Calculated properties

1. O/Pt(111) at +5% strain: PET-MAD (a learned potential, free layers: 4, layers: 8) adsorption energy of atomic oxygen at 1/4 monolayer coverage -2.54 eV, adsorption energy E_ads of the O added between 1/4 and 1/2 ML -1.93 eV, incremental adsorption energy of O from 1/2 to 1 ML coverage -0.995 eV, perpendicular O–substrate stretch at θ = 1/4 ML 375 cm⁻¹
2. O/Ir(111) at +3.5% strain: PET-MAD (a learned potential) adsorption energy of atomic oxygen at 1/4 monolayer coverage -3.06 eV, adsorption energy E_ads of the O added between 1/4 and 1/2 ML -2.30 eV, incremental adsorption energy of O from 1/2 to 1 ML coverage -1.24 eV, perpendicular O–substrate stretch at θ = 1/4 ML 433 cm⁻¹
3. O adsorbed on a Pt/Ir/Pt(111) sandwich structure strained by -2.5%: BEEF-vdW (Quantum ESPRESSO, free layers: 2, k points: 12, layers: 4) adsorption energy of atomic oxygen at 1/4 monolayer coverage -0.74 eV, adsorption energy E_ads of the O added between 1/4 and 1/2 ML -0.176 eV, incremental adsorption energy of O from 1/2 to 1 ML coverage 0.768 eV, perpendicular O–substrate stretch at θ = 1/4 ML 448 cm⁻¹
4. O/Os(0001): PET-MAD (a learned potential) adsorption energy of atomic oxygen at 1/4 monolayer coverage -3.47 eV, adsorption energy E_ads of the O added between 1/4 and 1/2 ML -3.11 eV, incremental adsorption energy of O from 1/2 to 1 ML coverage -2.48 eV, perpendicular O–substrate stretch at θ = 1/4 ML 522 cm⁻¹
5. O adsorbed on a Re/Ru/Re(0001) sandwich structure strained by -1.3%: PET-MAD (a learned potential) adsorption energy of atomic oxygen at 1/4 monolayer coverage -4.32 eV, adsorption energy E_ads of the O added between 1/4 and 1/2 ML -4.37 eV, incremental adsorption energy of O from 1/2 to 1 ML coverage -3.78 eV, perpendicular O–substrate stretch at θ = 1/4 ML 526 cm⁻¹
6. oxygen on Ni(111): r2SCAN (our DFT code, four layers) adsorption energy of atomic oxygen at 1/4 monolayer coverage -2.61 eV, adsorption energy E_ads of the O added between 1/4 and 1/2 ML -1.65 eV, incremental adsorption energy of O from 1/2 to 1 ML coverage -0.0457 eV, ΔWF at 1/4 ML coverage 0.91 eV, perpendicular O–substrate stretch at θ = 1/4 ML 511 cm⁻¹
7. oxygen on Ir_ML/Pt/Pd(111): the mean of r2SCAN and BEEF-vdW adsorption energy of atomic oxygen at 1/4 monolayer coverage -2.16 eV, adsorption energy E_ads of the O added between 1/4 and 1/2 ML -1.66 eV, incremental adsorption energy of O from 1/2 to 1 ML coverage -0.799 eV, ΔWF at 1/4 ML coverage 0.12 eV, surface–subsurface layer swap energy with adsorbed O 0.25 eV atom⁻¹
8. oxygen on Ag(111) at +4% strain: PET-MAD (a learned potential) adsorption energy of atomic oxygen at 1/4 monolayer coverage -1.64 eV, adsorption energy E_ads of the O added between 1/4 and 1/2 ML -0.499 eV, incremental adsorption energy of O from 1/2 to 1 ML coverage 0.864 eV, perpendicular O–substrate stretch at θ = 1/4 ML 313 cm⁻¹
9. monolayer Co/Cu(111) surface with adsorbed oxygen: r2SCAN (our DFT code, four layers) adsorption energy of atomic oxygen at 1/4 monolayer coverage -3.21 eV, ΔWF at 1/4 ML coverage -0.028 eV, perpendicular O–substrate stretch at θ = 1/4 ML 479 cm⁻¹
10. monolayer Cu/Ru(0001) surface with adsorbed oxygen: the mean of r2SCAN and BEEF-vdW adsorption energy of atomic oxygen at 1/4 monolayer coverage -1.93 eV, adsorption energy E_ads of the O added between 1/4 and 1/2 ML -0.783 eV, incremental adsorption energy of O from 1/2 to 1 ML coverage 0.742 eV, ΔWF at 1/4 ML coverage 0.88 eV, perpendicular O–substrate stretch at θ = 1/4 ML 407 cm⁻¹, surface–subsurface layer swap energy with adsorbed O 0.17 eV atom⁻¹
11. O* on W_ML/Re/W(110): PET-MAD (a learned potential) adsorption energy of atomic oxygen at 1/4 monolayer coverage -5.14 eV, adsorption energy E_ads of the O added between 1/4 and 1/2 ML -5.11 eV, incremental adsorption energy of O from 1/2 to 1 ML coverage -4.66 eV, perpendicular O–substrate stretch at θ = 1/4 ML 518 cm⁻¹
12. O on the Pd(111)-supported Os monolayer with an interlayer of Ir (slab strained by +6.5%): the mean of r2SCAN and BEEF-vdW adsorption energy of atomic oxygen at 1/4 monolayer coverage -3.54 eV, adsorption energy E_ads of the O added between 1/4 and 1/2 ML -2.56 eV, incremental adsorption energy of O from 1/2 to 1 ML coverage -1.42 eV, ΔWF at 1/4 ML coverage 0.06 eV, perpendicular O–substrate stretch at θ = 1/4 ML 380 cm⁻¹, surface–subsurface layer swap energy with adsorbed O 0.21 eV atom⁻¹
13. O on the Pd(111)-supported Tc monolayer with an interlayer of Os (slab strained by +4%): r2SCAN (VASP) adsorption energy of atomic oxygen at 1/4 monolayer coverage -4.01 eV, adsorption energy E_ads of the O added between 1/4 and 1/2 ML -3.79 eV, incremental adsorption energy of O from 1/2 to 1 ML coverage -3.34 eV
14. O/Al(1 ML)/V(110) (ε = -0.5%): BEEF-vdW (VASP, free layers: 2, k points: 12, layers: 4) adsorption energy of atomic oxygen at 1/4 monolayer coverage -3.95 eV, adsorption energy E_ads of the O added between 1/4 and 1/2 ML -3.87 eV, incremental adsorption energy of O from 1/2 to 1 ML coverage -4.22 eV, ΔWF at 1/4 ML coverage 0.53 eV
15. oxygen on Al_ML/Pt/Ag(111): PET-MAD (a learned potential) adsorption energy of atomic oxygen at 1/4 monolayer coverage -5.49 eV, adsorption energy E_ads of the O added between 1/4 and 1/2 ML -6.14 eV, incremental adsorption energy of O from 1/2 to 1 ML coverage -6.87 eV, perpendicular O–substrate stretch at θ = 1/4 ML 441 cm⁻¹
16. oxygen on a monolayer of Cu on Re on Ru(0001) at +3.8% strain: PET-MAD (a learned potential) adsorption energy of atomic oxygen at 1/4 monolayer coverage -3.30 eV, adsorption energy E_ads of the O added between 1/4 and 1/2 ML -2.17 eV, incremental adsorption energy of O from 1/2 to 1 ML coverage -0.879 eV, perpendicular O–substrate stretch at θ = 1/4 ML 405 cm⁻¹